First-principles data

| compound | space group | system | theory | remark | result |
|---|---|---|---|---|---|
| Sc3NiAu2 intermetallic | P-3m1, No. 164 | - | PBEsol | - | bulk modulus 116 GPa |
| MgYRh intermetallic | Pnma, No. 62 | - | r2SCAN | - | volume 20.6 Å³ per atom |
| high-pressure clinoenstatite (MgSiO3) | C2/c | Pb substituting for Si, 1 in 8 | r2SCAN | - | substitution energy 7.63 eV |
| gold copper silver sulfide Au2CuAgS8 | P2, No. 3 | - | r2SCAN | doubtful: two programs disagree under PBEsol | calculated band gap 0.24 eV |
| ordered HgSe0.5S0.5 | Cm, No. 8 | - | MACE-MPA-0 (machine-learned potential) | - | shear modulus (Hill average) 12.75 GPa; Young's modulus (Hill average) 34.81 GPa; highest zone-centre vibration of the computed cell 235.3 cm⁻¹; energy of mixing from HgSe and HgS in the P63mc structure 2.136 meV/atom; Poisson's ratio (Hill average) 0.365; longitudinal speed of sound in a polycrystal 2.862 km/s |
| U2OsAl3 intermetallic | P6_3/mmc, No. 194 | - | mBEEF | - | density of states within about 0.4 eV of the Fermi level 1.358 states/eV per atom; spin polarisation near the Fermi level 67.86 %; largest spin moment on one atom 2.507 μB |
| Zn3S2Te | Imm2, No. 44 | (1 0 0) surface plane, 9.9 Å film | PBEsol | - | electron affinity 3.55 eV |
| Cr5Mn | Cmmm | - | PET-OMat-S (machine-learned potential) | - | bulk modulus 181 GPa |
| Cs2HgClBr3 | Immm, No. 71 | (1 0 0) surface plane, 8.2 Å film | HSE06 | - | ionization potential 5.71 eV |
| Au6In2Sn intermetallic | C2/m, No. 12 | (1 0 0) surface plane, 6.5 Å film | r2SCAN | - | surface energy 0.75 J/m² |
| zirconium copper telluride Zr6CuTe2 | P31m, No. 157 | substitutional Se on the Te site, 1 in 12 | r2SCAN | - | density of states within about 0.4 eV of the Fermi level 0.609 states/eV per atom |
| PtAu4Ag intermetallic | Cmc2_1, No. 36 | (1 1 0) surface plane, 8.4 Å film | rMS-RPBEl | doubtful: it includes the strain energy of another functional's geometry | surface energy 1.02 J/m² |
| CaMg2Zn9 intermetallic | C2/m, No. 12 | neutral Ca-on-Mg antisite, 36-atom cell, from the pure elements | MACE-MPA-0 (machine-learned potential) | - | formation energy -0.34 eV |
| strontium palladium telluride SrPdTe | I4_1md, No. 109 | (1 1 0) surface plane, 9.4 Å film | PBEsol | - | calculated smallest direct gap 0.514 eV |
| zinc-blende ZnTe | - | substitutional Re on the Zn site, 1 in 16 | AM05 | doubtful: it includes the strain energy of another functional's geometry | substitution energy 4.77 eV |
| Bi2S2Se | Immm, No. 71 | - | HSE06 | - | calculated widest gap near the Fermi level 1.222 eV; calculated gap between filled and empty levels 1.222 eV |
| Zn6S5Te | C2, No. 5 | (1 0 0) surface plane, 5.8 Å film | HSE06 | - | calculated band gap 2.92 eV |
| lutetium copper arsenide LuCuAs2 | P4/nmm, No. 129 | substitutional Co on the Cu site, 1 in 8 | PBEsol+DMFT | - | largest lasting moment of a d shell in the paramagnet 1.658 μB; largest instantaneous moment of a d shell 1.879 μB |
| A15 Ta3Au | Pm-3n, No. 223 | substitutional vanadium on the Au site, 1 in 8 | r2SCAN | - | lattice constant a 5.204 Å; mean distance from the doped site to its 12 nearest neighbours 2.839 Å; change in volume per atom -0.339 % |
| CoCu intermetallic | P4/nmm, No. 129 | (1 0 0) surface plane, 7.1 Å film | PBEsol | - | surface energy 2.29 J/m² |
| ordered Hg0.5Zn0.5Se | I-42d, No. 122 | (1 1 0) surface plane, 4.2 Å film | HSE06 | - | calculated smallest direct gap 2.521 eV |
| magnesium mercury zinc sulfide MgHgZnS3 | P3m1, No. 156 | neutral Mg self-interstitial, 48-atom cell, from the pure elements | r2SCAN | - | formation energy 0.18 eV |
| ordered PtS0.5Se1.5 | P3m1, No. 156 | substitutional Br on the Se site (site 1 of 3), 16.7% Br | LDA | doubtful: it relaxed to a cell whose proportions differ from the given one's by over 8% | density of states within about 0.4 eV of the Fermi level 0.363 states/eV per atom |
| D019 Ti3In | P63/mmc | Cu substituting for In, 16.7% Cu | PBEsol | - | density of states within about 0.4 eV of the Fermi level 1.321 states/eV per atom |
| rock-salt magnesium selenide | Fm-3m, No. 225 | - | PET-OMat-S (machine-learned potential) | - | shear modulus (Hill average) 41.99 GPa; Young's modulus (Hill average) 103.0 GPa; Poisson's ratio (Hill average) 0.227; longitudinal speed of sound in a polycrystal 5.381 km/s; transverse speed of sound in a polycrystal 3.198 km/s; elastic Debye temperature 382.8 K |
| CaCoNi2Ga4 | R-3m | (11-20) surface, 10.0 Å film | MACE-MPA-0 (machine-learned potential) | - | surface energy 1.08 J/m² |
| C8N4H24BrCl | P2_1, No. 4 | - | MACE-MPA-0 (machine-learned potential) | - | bulk modulus 10 GPa |
| cesium chromium fluoride Cs2CrF6 | Fm-3m, No. 225 | - | BLYP | - | net magnetic moment 0.22 μB per atom |
| orthorhombic MnAl6 | - | substitutional Ag on the Al site (site 2 of 3), 1 in 24 | r2SCAN | - | lattice constant a 7.480 Å; lattice constant b 6.434 Å; lattice constant c 8.756 Å; mean distance from the doped site to its 11 nearest neighbours 2.765 Å; change in volume per atom 0.720 % |
| silver cadmium aluminum sulfide AgCd2AlS4 | I-42m, No. 121 | (1 0 0) surface plane, 5.7 Å film | HSE06 | - | electron affinity 4.33 eV |
| Sn2Si7C | R3m, No. 160 | - | r2SCAN | - | lattice constant a 3.867 Å; lattice constant c 47.82 Å |
| MgHfPt2Bi2 | Fdd2 | neutral Hf interstitial, 24-atom cell, from the pure elements | PBEsol | - | formation energy 2.22 eV |